Computed values

According to r²SCAN+rVV10, the initially bare GaN(10-10) surface at HBr coverage of 6.1 nm⁻² (A = 0.99 nm² per surface cell) has a highest occupied energy level in the top half of the slab with respect to vacuum of -6.29 eV and a lowest empty level of the top half of the slab, measured from vacuum of -4.01 eV.
At the r²SCAN+rVV10 level, tetragonal SrTiO3(001) (SrO termination), clean at the outset, after O→Cl exchange of 2.5 O per nm² with 2 Cl per O removed (A = 1.21 nm² per surface cell) (remark: a rebuilt layer, which a real surface needn't reach) shows a highest occupied energy level in the top half of the slab with respect to vacuum of -6.86 eV and a lowest empty level of the top half of the slab, measured from vacuum of -4.24 eV.
At the r²SCAN+rVV10 level, initially bare hexagonal La2O3(0001), after adsorbing 3.3 HF per nm² (1.20 nm² cell) (remark: a rebuilt layer, which a real surface needn't reach) shows a highest occupied energy level in the top half of the slab with respect to vacuum of -4.54 eV and a lowest empty level of the top half of the slab, measured from vacuum of -1.05 eV.
At the r²SCAN+rVV10 level, restructured a-Al2O3 with OH groups after adsorption of 0.9 HCl molecules per nm² (A = 1.11 nm² per surface cell) (remark: a rebuilt layer, which a real surface needn't reach; one patch of a glass that a learned potential made) shows a highest occupied energy level in the top half of the slab with respect to vacuum of -6.03 eV and a lowest empty level of the top half of the slab, measured from vacuum of -1.76 eV.
According to r²SCAN+rVV10, initially bare anatase TiO2(001), after replacing 5.5 O per nm² by 2 F each (1.28 nm² cell) (remark: the starting surface has a lower form) has a highest occupied energy level in the top half of the slab with respect to vacuum of -9.08 eV and a lowest empty level of the top half of the slab, measured from vacuum of -6.28 eV.
According to HSE06//r²SCAN+rVV10, 5.9 HCl nm⁻² on initially bare Si(111) with the (2×2) adatom–rest-atom reconstruction (A = 1.53 nm² per surface cell) (remark: a rebuilt layer, which a real surface needn't reach; r2SCAN+rVV10 missed its lab check on level shifts) has a highest occupied energy level in the top half of the slab with respect to vacuum of -5.79 eV and a lowest empty level of the top half of the slab, measured from vacuum of -4.08 eV.
According to HSE06//r²SCAN+rVV10, Ge(111) with 1 ML on-top Cl (one per top Ge) and 7.2 O/nm² adsorbed (A = 1.25 nm² per surface cell) (remark: a rebuilt layer, which a real surface needn't reach; r2SCAN+rVV10 missed its lab check on level shifts) has a highest occupied energy level in the top half of the slab with respect to vacuum of -6.82 eV and a lowest empty level of the top half of the slab, measured from vacuum of -4.85 eV.
According to r²SCAN+rVV10, the initially bare Cu2O(111) surface at HCl coverage of 7.3 nm⁻² (A = 1.24 nm² per surface cell) (remark: a rebuilt layer, which a real surface needn't reach) has a highest occupied energy level in the top half of the slab with respect to vacuum of -5.38 eV and a lowest empty level of the top half of the slab, measured from vacuum of -4.01 eV.